First-principles data

- Magnéli phase V₅O₉ [P-1]: r²SCAN+U formation energy per atom -2.5 eV atom⁻¹; vs expt.: formation enthalpy = -3380.4 kJ/mol (298 K)
- Cu₂SiS₃ [Cmc2₁]: r²SCAN energy required to release solid S 1.00 eV atom⁻¹, first-step mass loss due to S release 26.4 %
- Na₄FeO₄ [C2/c]: r²SCAN+U net magnetization 0.4 Bohr magnetons per atom
- CoOF [Pca21]: r²SCAN+rVV10 theoretical density 5.13 g cm⁻³, decomposition energy (negative if stable) 52 meV atom⁻¹, cohesion energy 4.60 eV atom⁻¹
- SiHF₃ [P2₁/c]: r²SCAN+D4 calculated band gap 9.0 eV
- CaCdO2 [I41/amd]: r²SCAN theoretical density 5.74 g cm⁻³, decomposition energy (negative if stable) -6 meV atom⁻¹, cohesion energy 4.46 eV atom⁻¹
- GdBi3O4Cl4 [Pmm2]: r²SCAN+D3 volume per atom 18 Å3/atom
- LaScNiP2 [P63mc]: r²SCAN net magnetization 0.0 Bohr magnetons per atom